Calculated properties

Q: What does PET-OMat-S (machine-learned potential) give for ZnCoRuTa (space group F-43m)?
A: The Hill-averaged shear modulus GH is 89.38 GPa, the polycrystalline Young's modulus (Hill) is 234.9 GPa, the C11 is 301.2 GPa, the C12 is 165.5 GPa, the C44 is 107.5 GPa and the VRH Poisson's ratio is 0.314.

Q: What does PET-MAD-S 1.6 (machine-learned potential) give for Au8WNb (space group Cmmm)?
A: The Hill-averaged shear modulus GH is 35.01 GPa, the polycrystalline Young's modulus (Hill) is 96.51 GPa, the VRH Poisson's ratio is 0.378, the polycrystalline longitudinal elastic wave velocity vl is 3.185 km s⁻¹, the isotropic aggregate VS is 1.410 km s⁻¹ and the Debye characteristic temperature from elastic data is 182.6 K.

Q: What does DFT (PBEsol) give for Al3Sc2YN6 (space group P3m1)?
A: The Hill-averaged shear modulus GH is 146.4 GPa, the polycrystalline Young's modulus (Hill) is 358.6 GPa, the C11 is 413.0 GPa, the C12 is 132.5 GPa, the C13 is 91.55 GPa and the C33 is 500.7 GPa.

Task: estimate the EAM (force field) result for Ta4Cu3 (space group P6/mmm).
Answer: Hill-averaged shear modulus GH 25.73 GPa, polycrystalline Young's modulus (Hill) 72.18 GPa, C11 209.8 GPa, C12 106.8 GPa, C13 61.37 GPa and C33 230.8 GPa